According to r2SCAN+D3(BJ), Be<sub>2</sub>Zn<sub>2</sub>STe<sub>3</sub> (R3m) (shear strain of +1.12% between the [11-20] and [0001] directions) has a total energy per atom referenced to zero strain of 0.274 meV atom⁻¹ and a shear component of the stress tensor of 0.343 GPa.
At the r2SCAN level, HfVSi (P-62m) shows an average volume per atom of 16.0 Å3/atom.
At the r2SCAN level, Sr<sub>2</sub>MnO<sub>3</sub> (C2/c) ((001) plane strained biaxially by +2%, remaining dimensions unchanged) (remark: not the ground state) shows a mean distance to the closest neighbouring atom of 2.185 Å, a shortest Sr nearest-neighbour distance of 2.481 Å and a largest Sr–ligand distance in the first coordination shell of 2.800 Å.
According to MACE-MPA-0 (machine-learned potential), PdPt<sub>4</sub>Ni<sub>3</sub> (I4/mmm) has an average volume per atom of 14.0 Å3/atom.
According to HSE06, AgBGe<sub>4</sub>N<sub>4</sub> (P-43m) has a computed E<sub>g</sub> of 2.17 eV.
At the GFN1-xTB (tight binding) level, Ge7Si6C (R3m) shows a computed E<sub>g</sub> of 0.00 eV.
At the PET-MAD-S 1.6+D3(BJ) (machine-learned potential) level, HgF<sub>2</sub> (Pnma) shows a shear modulus (VRH average) of 19.74 GPa, a VRH Young's modulus of 54.75 GPa, a Hill-averaged Poisson ratio of 0.387, an isotropic aggregate V<sub>P</sub> of 3.220 km s⁻¹, a S-wave velocity of the polycrystalline material of 1.385 km s⁻¹ and an elastic Debye temperature θ<sub>D</sub> of 199.0 K.
At the PBEsol level, Cs<sub>2</sub>PdF<sub>3</sub>Br (Amm2) (remark: doubtful) shows an average electron effective mass of 2.08 m_0.
At the PBEsol level, Mg<sub>2</sub>YBiO<sub>6</sub> (R3) shows an average volume per atom of 12.2 Å3/atom.
According to PET-MAD-S 1.6 (machine-learned potential), TiMo<sub>2</sub>Cu (P4mm) has an average volume per atom of 14.8 Å3/atom.
At the PET-MAD-S 1.6 (machine-learned potential) level, Ga2Al4P3Sb3 (P-4m2) (P-4m2 order with 22% unlike pairs) (remark: without LO-TO splitting) shows a top zone-centre optical mode of 412 cm⁻¹.
At the LDA level, Zr<sub>2</sub>W<sub>3</sub>TiC<sub>6</sub> (P4mm) (lattice parameters set to Ta<sub>2</sub>W<sub>3</sub>TiC<sub>6</sub> values) shows a density of electronic states g(E) within roughly 0.4 eV on either side of the Fermi level of 0.355 states/eV per atom.
According to PBEsol, NaCaAs (F-43m) (lattice parameters set to NaCaP values) has an average electron effective mass of 0.60 m_0.
At the HSE06 level, Li<sub>6</sub>TaBiO<sub>8</sub> (Fmm2) (-3% uniaxial deformation along [010], cell otherwise fixed) (remark: doubtful) shows a hole effective mass (harmonic mean over directions) of 2.757 m_0.
At the r2SCAN level, Mg<sub>4</sub>Zn<sub>3</sub>O<sub>7</sub> (R-3m) (R-3m-ordered, unlike-pair fraction 14%) shows a heat of formation of -2.40 eV/atom.
At the LDA level, PuZn<sub>2</sub> (Fd-3m) shows a heat of formation of -0.21 eV/atom.
At the PBE0@PBE level, Ga<sub>2</sub>AlP<sub>3</sub> (Cm) (Cm-ordered, unlike-pair fraction 44%) shows a computed lowest direct band-gap energy E<sub>dir</sub> of 2.943 eV.
At the r2SCAN level, CoIr<sub>2</sub>Si<sub>4</sub> (C2/m) shows a magnetic moment of 0.07 Bohr magnetons per atom.
According to PET-OMAD-S (machine-learned potential), PbZn4S3Se2 (C2/m) has a shear modulus (VRH average) of 28.68 GPa, a VRH Young's modulus of 73.44 GPa, a Hill-averaged Poisson ratio of 0.280, an isotropic aggregate V<sub>P</sub> of 3.867 km s⁻¹, a S-wave velocity of the polycrystalline material of 2.137 km s⁻¹ and an elastic Debye temperature θ<sub>D</sub> of 265.1 K.
At the PBEsol level, Ga<sub>6</sub>AlAsSb<sub>6</sub> (R3m) (at 1 GPa) shows an average volume per atom of 27.3 Å3/atom.
At the PBEsol level, GaAlCo6Si4 (P6/mmm, hexagonal) (remark: without LO-TO splitting) shows a top zone-centre optical mode of 498 cm⁻¹.
In the lab, unstrained CdSnP2 (chalcopyrite, I-42d) shows an electron mass of 0.036 m_e (300 K). According to HSE06, CdSnP<sub>2</sub> chalcopyrite ((100) plane strained biaxially by +2%, remaining dimensions unchanged) has an average electron effective mass of 0.07 m_0.
At the PBEsol level, LuSbO<sub>4</sub> (P2/c) (remark: doubtful) shows a hole effective mass (harmonic mean over directions) of 2.667 m_0.
According to HSE06, AcCd2BiO6 (R3) (R3 order with 50% unlike pairs) has an average volume per atom of 14.6 Å3/atom.